Computed values

r²SCAN gives IrZn4 in I4/m a permittivity at 633 nm (ε1) of 1.4 and a permittivity at 633 nm (ε2) of 22. r²SCAN gives HfCr2Ga4 in I4/mmm a states at the Fermi level per eV per atom of its element (Hf 5d) of 0.24, a states at the Fermi level per eV per atom of its element (Cr 3d) of 0.40, a states at the Fermi level per eV per atom of its element (Ga 4s) of 0.067 and a states at the Fermi level per eV per atom of its element (Ga 4p) of 0.077. r²SCAN gives LiTaF6 in R-3 an energy above hull of 0.0 meV/atom, a cohesive energy of 5.34 eV/atom, a density of 4.71 g/cm³ and a formation energy with spin-orbit coupling of -3.490 eV/atom. r2SCAN+rVV10 gives SrLa6Te8 in Fm-3m a states at the Fermi level of 0.35 per eV per atom. r²SCAN gives ThAu2Si2 in I4/mmm a colour CIELAB (L*) of 79, a colour CIELAB (a*) of -2, a colour CIELAB (b*) of 0.00 and a colour CIELAB (C*) of 2. r2SCAN+rVV10 gives BaIn2Sb2 in P63/mmc a field gradient Vzz (Ba) of 1.05 ×10²¹ V/m², a field gradient's asymmetry (Ba) of 0.00, a quadrupole coupling size (Ba) of 6.02 MHz, a highest NQR line (Ba) of 3.01 MHz, a field gradient Vzz (In) of -8.72 ×10²¹ V/m² and a field gradient's asymmetry (In) of 0.00. r²SCAN gives PtCrTiO6 in P42nm a volume of 10.3 Å³/atom. r²SCAN predicts that ScGaSn2 in P4/mmm has an electrons per atom (filled shells, Sc 3d) of 1.9, a band centre from the Fermi level (filled shells, Sc 3d) of -2.17 eV, an electrons per atom (filled shells, Ga 4s) of 1.4, a band centre from the Fermi level (filled shells, Ga 4s) of -5.49 eV, an electrons per atom (filled shells, Ga 4p) of 2.0 and a band centre from the Fermi level (filled shells, Ga 4p) of -3.74 eV. r²SCAN predicts that Zr4SnC2Bi in P-6m2 has a colour CIELAB (L*) of 76, a colour CIELAB (a*) of -4, a colour CIELAB (b*) of 4 and a colour CIELAB (C*) of 6. r2SCAN+U gives NiAs2O6 in P-31m a gap slope with pressure of 34.6 meV/GPa, a calculated gap slope with log volume of -5.67 eV, a calculated least direct gap slope with log volume of -6.50 eV, a log moment slope with log volume of -0.02 and a hydrostatic bulk modulus of 164 GPa. HSE gives Rb3KAu2As2 in Pm a calculated least direct gap of 1.55 eV, a calculated band gap with spin-orbit coupling of 1.47 eV and a calculated least direct gap with spin-orbit coupling of 1.47 eV. r²SCAN gives Mg4CdS5 in I-4m2 a nearest neighbours (Mg–S) of 2.45 Å and a nearest neighbours (Cd–S) of 2.54 Å. r²SCAN gives CaIr3Si2 in Imma a unscreened plasma energy of free electrons of 4.50 eV, a least unscreened plasma energy over polarisations of 2.41 eV, a plasmonic quality −ε1/ε2 at 633 nm of 0.05, a sunlight absorbed by an opaque piece of 43 %, a daylight through a 10 nm film of 39 % and a mean interband ε2 from 800 to 2500 nm of 26. r²SCAN gives Na3Ce2YS6 in C2/m a nearest neighbours (Y–S) of 2.76 Å, a nearest neighbours (Ce–S) of 2.85 Å and a nearest neighbours (Na–S) of 2.93 Å. r2SCAN shifted to the HSE06 gap gives orthorhombic BaPbO3 a refractive index at 589 nm (along a) of 2.31, a refractive index at 589 nm (along b) of 2.35 and a refractive index at 589 nm (along c) of 2.38. r²SCAN gives Hf5Zr3 in Pmm2 an electrons per atom (filled shells, Hf 5d) of 3.0, a band centre from the Fermi level (filled shells, Hf 5d) of -1.74 eV, an electrons per atom (filled shells, Zr 4d) of 3.1 and a band centre from the Fermi level (filled shells, Zr 4d) of -1.63 eV. r2SCAN+rVV10 predicts that Ga6SnTe10 in C2 has an electron density of states mass of 1.2 m_e, an effective density of conduction states at 300 K of 3.4e+19 per cm³, a distance to the next conduction band of 0.15 eV, a hole mass of 1.2 m_e, a hole density of states mass of 1.8 m_e and an effective density of valence states at 300 K of 6e+19 per cm³. r²SCAN gives RuRh2Zn in P4/mmm a resistivity times mean free path along worst axis of 12.9 ×10⁻¹⁶ Ω m². r²SCAN predicts that La6Cu2Al in Immm has a nearest neighbours (Cu–Cu) of 2.53 Å, a nearest neighbours (La–Cu) of 2.93 Å and a nearest neighbours (La–Al) of 3.24 Å. HSE predicts that FrY(BH4)4 in I41/a has a calculated band gap of 7.44 eV. r²SCAN gives Ca3Pd7Cu2 in R-3m an interband ε2 (0.5 eV) of 38, an interband ε2 (0.75 eV) of 29, an interband ε2 (1 eV) of 42, an interband ε2 (1.25 eV) of 39, an interband ε2 (1.5 eV) of 33 and an interband ε2 (2 eV) of 19. HSE gives Ag3BiTe3 in R-3 a calculated least direct gap of 1.39 eV, a calculated band gap with spin-orbit coupling of 0.68 eV and a calculated least direct gap with spin-orbit coupling of 0.84 eV. r²SCAN predicts that AgCu2Se3 in Cc has a resistivity times mean free path along worst axis of 16.0 ×10⁻¹⁶ Ω m². r2SCAN+rVV10 gives Y6AuTe3S2 in C2/m an interband ε2 (3 eV) of 5.6 and an interband ε2 (5 eV) of 7.4. r²SCAN predicts that Ti3NbPt12 in P4/mmm has a mean Bader basin volume (Ti) of 8.9 Å³, a mean Bader basin volume (Nb) of 11.6 Å³ and a mean Bader basin volume (Pt) of 17.1 Å³. r2SCAN+rVV10 gives Na2MgHf2Te6 in C2/m an energy of formation of -1.03 eV/atom. r²SCAN predicts that CaMg2Pd2Ge2 in R-3m has a permittivity at 633 nm (ε1) of -3.8 and a permittivity at 633 nm (ε2) of 6.9. r²SCAN gives AcMg2Au in Cmcm an interband ε2 (3 eV) of 9.3 and an interband ε2 (5 eV) of 3.2. r²SCAN gives Ba2ZnB6O12 in P-1 an elastic constant (C45) of -1.1 GPa, an elastic constant (C46) of 1.8 GPa and an elastic constant (C56) of 2.9 GPa. r²SCAN predicts that K3Y(BO3)2 in P-3m1 has a nearest neighbours (B–O) of 1.38 Å, a nearest neighbours (Y–O) of 2.27 Å and a nearest neighbours (K–O) of 2.72 Å. r2SCAN+rVV10 shifted to the HSE06 gap predicts that K2MgGeTe4 in I-42m has a calculated onset above band gap of 0.84 eV, an onset of direct absorption at 10 per μm of 2.54 eV, a direct absorption at 589 nm of 0.73 per μm and an efficiency of an ideal solar cell 0.5 μm thick by direct absorption of 12.7 %. r²SCAN predicts that MgPt3Zn2 in P4/mmm has a mean Bader basin volume (Mg) of 5.2 Å³, a mean Bader basin volume (Pt) of 20.7 Å³ and a mean Bader basin volume (Zn) of 10.1 Å³.